DFT results

When a dilute solid solution of copper in L10 FePd [P4/mmm] is calculated with r2SCAN (remark: it replaces Fe; with a chemical potential of -0.02 eV for the replaced atom), the solution enthalpy referenced to the pure solute element is 0.04 eV. When a dilute substitutional Zr impurity at the Ta site in 2H-TaS$_{2}$ [P6$_{3}$/mmc] is calculated with r²SCAN+rVV10 (remark: with a chemical potential of -3.16 eV for the replaced atom), the solution enthalpy referenced to the pure solute element is -3.91 eV. We ran r2SCAN on a dilute solid solution of tin in face-centered cubic Pd (remark: it replaces Pd) and found that its solution enthalpy referenced to the pure solute element is -2.09 eV, its heat of solution ΔH$_{sol}$ at the solubility limit is 0.09 eV and its volume difference relative to the pure host is 3.4 Å³ per solute atom. We ran r2SCAN on a dilute solid solution of tellurium in hexagonal TaFe$_{2}$ [P6$_{3}$/mmc] (remark: it replaces Fe; with a chemical potential of -0.05 eV for the replaced atom) and found that its solution enthalpy referenced to the pure solute element is 0.78 eV. When a dilute solid solution of manganese in orthorhombic Y$_{5}$Pd$_{2}$In$_{4}$ [Pbam] is calculated with r2SCAN (remark: it replaces In; with a chemical potential of -1.03 eV for the replaced atom), the solution enthalpy referenced to the pure solute element is 0.29 eV. We ran r2SCAN on a dilute substitutional Y impurity at the Ta site in θ-TaN (remark: with a chemical potential of -1.59 eV for the replaced atom) and found that its solution enthalpy referenced to the pure solute element is 0.19 eV. We ran r2SCAN on a dilute solid solution of arsenic in monoclinic NiPtSi$_{2}$ [P2$_{1}$/m] (remark: it replaces Si; with a chemical potential of -0.37 eV for the replaced atom) and found that its solution enthalpy referenced to the pure solute element is 0.46 eV. We ran r2SCAN on a dilute solid solution of strontium in yuanjiangite (AuSn) (remark: it replaces Sn; with a chemical potential of -0.26 eV for the replaced atom) and found that its solution enthalpy referenced to the pure solute element is -1.56 eV. We ran r2SCAN on a dilute solid solution of aluminum in cubic Sc$_{2}$Co$_{21}$B$_{6}$ [Fm$\bar{3}$m] (remark: it replaces Sc; with a chemical potential of -1.66 eV for the replaced atom) and found that its solution enthalpy referenced to the pure solute element is -1.20 eV. When a dilute solid solution of aluminum in tetragonal Co$_{4}$Pt$_{5}$ [I4/mmm] is calculated with r2SCAN (remark: it replaces Co; with a chemical potential of -0.1 eV for the replaced atom), the solution enthalpy referenced to the pure solute element is -2.02 eV. We ran r2SCAN on a dilute solid solution of tantalum in tetragonal Sr$_{2}$CoScAsO$_{3}$ [P4/nmm] (remark: it replaces Sc; with a chemical potential of -4.69 eV for the replaced atom) and found that its solution enthalpy referenced to the pure solute element is -2.60 eV. When a dilute substitutional O impurity at the C site in orthorhombic Nb$_{2}$C [Pnma] is calculated with r2SCAN (remark: with a chemical potential of -1.77 eV for the replaced atom), the solution enthalpy referenced to the pure solute element is -4.21 eV. We ran r2SCAN on a dilute Zn solute in rock-salt HfN [Fm-3m] (remark: it replaces Hf; with a chemical potential of -1.16 eV for the replaced atom) and found that its solution enthalpy referenced to the pure solute element is 2.05 eV. When a dilute substitutional O impurity at the B site in cubic Ni$_{20}$Ga$_{3}$B$_{6}$ [Fm$\bar{3}$m] is calculated with r2SCAN (remark: with a chemical potential of -0.88 eV for the replaced atom), the solution enthalpy referenced to the pure solute element is 0.46 eV. We ran r2SCAN on a dilute solid solution of lanthanum in monoclinic MgZr$_{5}$N$_{6}$ [C2/m] (remark: it replaces Mg; with a chemical potential of -1.76 eV for the replaced atom) and found that its solution enthalpy referenced to the pure solute element is -0.71 eV. When a dilute solid solution of phosphorus in body-centered cubic Ta is calculated with r2SCAN (remark: it replaces Ta), the solution enthalpy referenced to the pure solute element is -0.56 eV, the heat of solution ΔH$_{sol}$ at the solubility limit is 2.11 eV, the volume difference relative to the pure host is -6.0 Å³ per solute atom and the vacancy–solute binding energy at the most strongly binding neighbor site is 0.75 eV. When a dilute solid solution of silver in coloradoite (HgTe) is calculated with r²SCAN+rVV10 (remark: it replaces Hg; with a chemical potential of -0.32 eV for the replaced atom), the solution enthalpy referenced to the pure solute element is 0.14 eV. When a dilute solid solution of scandium in antiperovskite Mn$_{3}$SnN [Pm$\bar{3}$m] is calculated with r2SCAN (remark: it replaces Mn; with a chemical potential of -0.13 eV for the replaced atom), the solution enthalpy referenced to the pure solute element is -1.60 eV. When a dilute solid solution of tantalum in Ti$_{2}$AlC MAX phase [P6$_{3}$/mmc] is calculated with r2SCAN (remark: it replaces Ti; with a chemical potential of -0.66 eV for the replaced atom), the solution enthalpy referenced to the pure solute element is -0.49 eV. We ran r2SCAN on a dilute solid solution of manganese in cubic Sr$_{3}$Ir$_{4}$Ga$_{4}$ [I$\bar{4}$3m] (remark: it replaces Ir; with a chemical potential of -0.78 eV for the replaced atom) and found that its solution enthalpy referenced to the pure solute element is -0.15 eV. We ran r2SCAN on a dilute solid solution of silicon in monoclinic Nb$_{6}$C$_{5}$ (remark: it replaces C; with a chemical potential of -1.19 eV for the replaced atom) and found that its solution enthalpy referenced to the pure solute element is 1.88 eV. We ran r2SCAN on a dilute solid solution of iridium in rhombohedral Ni$_{3}$Rh$_{3}$S$_{8}$ [R$\bar{3}$m] (remark: it replaces Rh; with a chemical potential of -0.93 eV for the replaced atom) and found that its solution enthalpy referenced to the pure solute element is -0.63 eV. When a dilute solid solution of germanium in omega-Hf is calculated with r2SCAN (remark: it replaces Hf), the solution enthalpy referenced to the pure solute element is -0.78 eV and the volume difference relative to the pure host is -5.0 Å³ per solute atom. We ran r2SCAN on a dilute solid solution of lanthanum in alpha-Zr$_{5}$Si$_{4}$ (remark: it replaces Zr; with a chemical potential of -0.72 eV for the replaced atom) and found that its solution enthalpy referenced to the pure solute element is 0.27 eV.